| formula | space group | case | theory | work function φ [eV] |
|---|---|---|---|---|
| LaNb<sub>2</sub>Ge<sub>2</sub> (lanthanum niobium germanide) | I4/mmm | (001) surface plane | DFT (r2SCAN) | 2.50 |
| Pd6Te | R-3m | (01-12) surface | DFT (r2SCAN) | 4.65 |
| SrZnBi2 | I4/mmm | (118) surface | r²SCAN+rVV10 | 3.54 |
| Pa2Os6B | Fm-3m | (111) surface | DFT (r2SCAN) | 4.79 |
| TaGe | Pnma | (110) surface | DFT (r2SCAN) | 4.58 |
| SiS | Pnma | (101) surface plane | r²SCAN+D4 | 5.28 |
| Sr<sub>4</sub>Zn<sub>3</sub>Si<sub>5</sub> (strontium zinc silicide) | P6<sub>3</sub>/mmc | (11-22) surface plane | DFT (r2SCAN) | 3.25 |
| Sc<sub>2</sub>TlP (scandium thallium phosphide) | R-3m | (10-14) surface plane | DFT (r2SCAN) | 3.71 |
| CsCl-type YRh | - | (221) surface plane | DFT (r2SCAN) | 3.11 |
| TiW7 | R-3m | (10-11) surface | r²SCAN+rVV10 | 3.95 |
| intermetallic Re<sub>3</sub>Rh | P6<sub>3</sub>/mmc | (11-20) surface plane | DFT (r2SCAN) | 4.62 |
| Ge<sub>3</sub>SbTe<sub>6</sub> | P2<sub>1</sub>/m | (20-1) surface plane | r²SCAN+rVV10 | 4.91 |